Simulation summary

crystal	case	method	remark	E_TS(covered) − E_TS(clean), both relative to the gas phase [eV]
the reaction N2H4* → NH2NH* + H* on Mo(110) precovered with 2.9 (CH3)3CN per nm²	1.75 nm² cell	RPBE//rev-vdW-DF2	the clean surface's cell may differ in width	0.80
splitting of adsorbed Rh(acac)(CO)2 into Rh(CH3C(O)CHC(CH2)O)(CO)2* and H* on Rh(211) with a preadsorbed CH3 density of 5.6 per nm²	1.78 nm² cell, acac: acetylacetonate	rev-vdW-DF2	this method missed its lab check on clean surfaces' barriers; it binds differently on the clean surface	1.78
the reaction Sc(Me-amd)3* → Sc(CH3NC(CH3)NCH2)(Me-amd)2* + H* on Al/Sc-terminated Al3Sc(111) precovered with 10.3 Sc per nm²	2.03 nm² cell, Me-amd: N,N'-dimethylacetamidinate	r2SCAN+rVV10//rev-vdW-DF2	the same calculation in rev-vdW-DF2 missed its lab check on clean surfaces' barriers; the barrier may be too high, as the path starts above the reactants' lowest state; the surface itself rearranges; it binds differently on the clean surface	-4.92
reaction Ru(dmpd)2* → Ru(dmpd)* + dmpd* on Ru(0001) precovered with 5.0 H per nm²	1.59 nm² cell, dmpd: 2,4-dimethylpentadienyl	RPBE//rev-vdW-DF2	the barrier may be far too high, as the path may not begin at the reactant's lowest pose; the search may have missed a lower arrangement of the layer; the clean surface's value is doubtful; the clean surface was searched harder than the layer; DFT didn't follow the whole path; the saddle is mainly another motion than the bond's breaking; it binds differently on the clean surface	0.89